formula, space group, theory, electronic DOS in a window of about ±0.2 eV centered on the Fermi energy [states/eV per atom]
ZrWSnS6, P3m1, r2SCAN+rVV10, 0.211
V₆WSi, No. 200, rev-vdW-DF2, 0.830